Calculated properties

Compound & System & Method & Remark & Result \\
\hline
polar orthorhombic (Pca21) Hf0.5Zr0.5O2 with Ba on 6.25% of the cation sites and compensating vacancies on 3.12% of the O sites & (001) film with ε_xx = ε_yy = 0% in the film plane, one quasirandom Hf15Zr15Ba2O62 supercell, monodomain, index 1 for the long axis, index 3 for the polarization direction relative to fluorite & r²SCAN+rVV10 & - & clamped-ion piezoelectric coefficient e33 0.55 C/m2; relaxed-ion minus clamped-ion piezoelectric constant e33 -2.12 C/m2; clamped-ion elastic constant C33 406 GPa \\
reaction [Ba(C6H5O2)(H2O)8]⁺ ⇌ [Ba(C6H4O2)(H2O)6] + 2 H2O + H⁺ in aqueous solution & ligand, in any protonation state: catecholate & r²SCAN-D4/SMD//B3LYP-D4 with no outer waters and a literature proton hydration energy & the same calculation in ωB97M-V/SMD missed its lab check; the method's mean absolute error on like measurements is 4.0 log units & pK_a at 25 °C 10.8 \\